LaGeBO5(10-10) (No. 144) by r2SCAN → E_ads (NH3, metal/metalloid ion site) -1.06 eV